r2SCAN+rVV10 run on porous OSG low-k dielectric (SiCOH) with Si:CH3 = 3:2 (represented by Si₂₇C₁₈O₄₅H₅₄), reaction Si-O + CH3OH → Si-OCH3 + H-O of one molecule with one Si-O bond, at one 1.63 Å bond picked for a low product, with the attacked Si bonded to 3 O and 1 C, and the leaving O to 2 Si at an angle of 138° to the bond, at the transition state (remark: the glass is a bond-switching model; the highest of 2 saddles; a higher saddle may lie on the way) finished: net atomic charge on the attacked Si (Bader) = 3.15 e, q_Bader(leaving O) = -1.55 e, q_Bader(O of the molecule) = -1.35 e, Bader charge on the transferred H atom = 0.67 e
r2SCAN+rVV10 run on amorphous Si₄₂C₁₀O₆₄ cell representing H-free SiOC with 9 at.% C, reaction Si-C + CH3OH → Si-OCH3 + H-C of one molecule with one Si-C bond, at one 1.92 Å bond picked as typical, with the attacked Si bonded to 2 O and 2 C, and the leaving C to 4 Si at angles of 100°, 110° and 113° to the bond, at the transition state (remark: the glass is a bond-switching model) finished: net atomic charge on the attacked Si (Bader) = 3.03 e, q_Bader(leaving C) = -2.35 e, q_Bader(O of the molecule) = -1.34 e, Bader charge on the transferred H atom = 0.37 e
r2SCAN+rVV10 run on Zn₂SiO₄ glass, reaction Si-O + CH3OH → Si-OCH3 + H-O of one molecule with one Si-O bond, at one 1.66 Å bond picked for a low transition state and for a low product, with the attacked Si bonded to 4 O, and the leaving O to 1 Si and 2 Zn at angles of 125° and 130° to the bond, in the product (remark: a learned potential made the glass; other bonds change too) finished: net atomic charge on the attacked Si (Bader) = 3.22 e, q_Bader(leaving O) = -1.26 e, q_Bader(O of the molecule) = -1.39 e, Bader charge on the transferred H atom = 0.60 e
r2SCAN+rVV10 run on Y₂Si₂O₇ glass, reaction Si-O + NH3 → Si-NH2 + H-O of one molecule with one Si-O bond, at one 1.61 Å bond picked for a low transition state, with the attacked Si bonded to 4 O, and the leaving O to 1 Si and 2 Y at angles of 120° and 130° to the bond, at the transition state (remark: a learned potential made the glass; other bonds change too; the attacked bond doesn't fully break; a higher saddle may lie on the way) finished: net atomic charge on the attacked Si (Bader) = 3.20 e, q_Bader(leaving O) = -1.45 e, q_Bader(N of the molecule) = -1.50 e, Bader charge on the transferred H atom = 0.63 e
r2SCAN+rVV10 run on Si₂₈B₂₄N₅₄C₈H₁₀ model of amorphous SiBCN with 8 at.% hydrogen, reaction Si-C + CH3OH → Si-OCH3 + H-C of one molecule with one Si-C bond, single typical site prior to adsorption: bond length 1.9 Å, Si to be attacked with 2 N and 2 C neighbors, departing C with 2 B and 2 Si neighbors at 95°, 115° and 130° to the bond (remark: the glass is a bond-switching model) finished: net atomic charge on the attacked Si (Bader) = 2.88 e, q_Bader(leaving C) = -2.61 e
r2SCAN+rVV10 run on hydrogenated amorphous silicon carbide (SiC:H) with 42% H (modelled as Si40C44H60), reaction Si-C + HCl → Si-Cl + H-C of one molecule with one Si-C bond, at one 1.89 Å bond picked for a low product, with the attacked Si bonded to 4 C, and the leaving C to 1 H and 3 Si at angles of 84°, 113° and 116° to the bond, at the transition state (remark: the glass is a bond-switching model) finished: net atomic charge on the attacked Si (Bader) = 2.76 e, q_Bader(leaving C) = -1.80 e, q_Bader(Cl of the molecule) = -0.65 e, Bader charge on the transferred H atom = 0.24 e
r2SCAN+rVV10 run on La₂Si₂O₇ glass, reaction Si-O + H2 → Si-H + H-O of one molecule with one Si-O bond, typical 1.61 Å Si–O bond, attacked Si bonded to 4 O, leaving O to 1 Si and 2 La at angles 100°, 143° to the bond, without the molecule (remark: a learned potential made the glass) finished: net atomic charge on the attacked Si (Bader) = 3.22 e, q_Bader(leaving O) = -1.53 e
r2SCAN+rVV10 run on Na₂Si₂O₅ glass, reaction Si-O + HF → Si-F + H-O of one molecule with one Si-O bond, at one 1.57 Å bond picked for a low transition state, with the attacked Si bonded to 4 O, and the leaving O to 1 Si and 3 Na at angles of 94°, 99° and 127° to the bond, in the product (remark: a learned potential made the glass; other bonds change too; the attacked bond doesn't fully break) finished: net atomic charge on the attacked Si (Bader) = 3.26 e, q_Bader(leaving O) = -1.50 e, q_Bader(F of the molecule) = -0.89 e, Bader charge on the transferred H atom = 0.65 e
r2SCAN+rVV10 run on amorphous SiO2 of ordinary density, built by bond switching, reaction Si-O + HCl → Si-Cl + H-O of one molecule with one Si-O bond, at one 1.61 Å bond picked as typical, with the attacked Si bonded to 4 O, and the leaving O to 2 Si at an angle of 146° to the bond, before the molecule comes (remark: the glass is a bond-switching model) finished: net atomic charge on the attacked Si (Bader) = 3.27 e, q_Bader(leaving O) = -1.63 e
r2SCAN+rVV10 run on amorphous H₁₂Si₁₀₈ (a-Si:H, 10 at.% H), reaction Si-Si + H2S → Si-SH + H-Si of one molecule with one Si-Si bond, at one 2.29 Å bond picked as typical, with the attacked Si bonded to 1 H and 3 Si, and the leaving Si to 4 Si at angles of 103°, 113° and 123° to the bond, before the molecule comes (remark: a learned potential made the glass) finished: net atomic charge on the attacked Si (Bader) = 0.36 e, q_Bader(leaving Si) = -0.02 e
r2SCAN+rVV10 run on Si₂₂C₂₂O₃₃H₆₆ supercell representing low-k OSG (SiCOH) with one terminal methyl per Si, reaction Si-CH3 + H2S → Si-SH + CH4 of one molecule with one Si-CH3 bond, reacting bond Si–C, d = 1.85 Å, one site picked for a low TS, attacked Si: 2 O, 2 C neighbours, leaving C: 3 H, 1 Si neighbours at 111°, 111°, 113° to the bond, molecule not yet present (remark: the glass is a bond-switching model) finished: net atomic charge on the attacked Si (Bader) = 3.04 e, q_Bader(leaving C) = -0.73 e
r2SCAN+rVV10 run on Si₅₂N₅₆H₁₆ supercell representing Si-rich amorphous SiN:H with 13 at% H, reaction Si-Si + NH3 → Si-NH2 + H-Si of one molecule with one Si-Si bond, at the saddle point for a chosen 2.34 Å Si–Si bond whose attacked Si is bonded to 3 N and 1 Si and whose leaving Si is bonded to 2 N and 2 Si at 98°, 118° and 121° to it (remark: the glass is a bond-switching model; other bonds change too; leaves out any barrier to the bond's final parting) finished: net atomic charge on the attacked Si (Bader) = 2.88 e, q_Bader(leaving Si) = 1.54 e, q_Bader(N of the molecule) = -1.51 e, Bader charge on the transferred H atom = -0.30 e
r2SCAN+rVV10 run on Al₂SiO₅ glass, reaction Si-O + H2 → Si-H + H-O of one molecule with one Si-O bond, typical 1.64 Å Si–O bond, attacked Si bonded to 4 O, leaving O to 1 Si and 2 Al at angles 128°, 132° to the bond, without the molecule (remark: a learned potential made the glass) finished: net atomic charge on the attacked Si (Bader) = 3.22 e, q_Bader(leaving O) = -1.66 e